Calculated properties

crystal  system  functional  remark  energy change from the stoichiometric interface (relative to O2 and H2 at 0 K, uncorrected) [eV per OH added]
Pt(111)/Pca2_1-Hf$_{0.5}$Zr$_{0.5}$O$_{2}$(111)/Pt(111) junction in short circuit  6 cation planes thick, ordered alloy, fcc Pt strained to fit the film, abrupt single-domain model, polarization counted from cubic fluorite, with 1/2 O added and 1/2 H added for each outermost cation at its top interface, polarized away from the top interface  r2SCAN+rVV10  not checked against measurements; an electrode reconstructed; an electrode reconstructed in the reference capacitor; includes any change in the interface's reconstruction  -1.97
zero-bias junction of FE Hf$_{0.5}$Zr$_{0.5}$O$_{2}$(001) (Pca2_1) with Ti-terminated TiN(111) on both sides  8 cation planes thick, ordered alloy, rock-salt TiN strained to fit the film, abrupt single-domain model, polarization counted from cubic fluorite, with 1/2 O added and 1/2 H added for each outermost cation at its top interface, polarized toward the top interface  RPBE on r2SCAN+rVV10 geometries  not checked against measurements; the reference film became distorted at an interface; includes any change in the interface's reconstruction  -5.13
a shorted capacitor of polar (Pca21) Hf0.5Zr0.5O2 (001) between O-ended IrO2(100) electrodes  8 cation planes thick, ordered alloy, rutile IrO2 strained to fit the film, abrupt single-domain model, polarization counted from cubic fluorite, with 1/2 O added and 1/2 H added for each outermost cation at its top interface, polarized toward the top interface  RPBE on r2SCAN+rVV10 geometries  not checked against measurements; the reference film became distorted at an interface; includes any change in the interface's reconstruction  -1.35